Simulation summary

With r2SCAN, we obtain for O₂SnZn (No. 99) (remark: doubtful) a harmonic mean of the directional hole effective masses of 1.100 m0.
Calculations on Al₆AsP₅ (No. 156) (pressure: 2 GPa) with PBEsol+D3 yield a harmonic mean of the directional hole effective masses of 0.383 m0.
Calculations on Ga₂InSb₃ (No. 119) with r2SCAN+D3(BJ) (remark: doubtful: the gap is so narrow that the bands may be inverted) yield a harmonic mean of the directional hole effective masses of 0.042 m0.
With PBEsol, we obtain for SiGe5N8 (Cc) (-2.4% biaxial strain in the (001) plane) (remark: doubtful) a harmonic mean of the directional hole effective masses of 1.777 m0.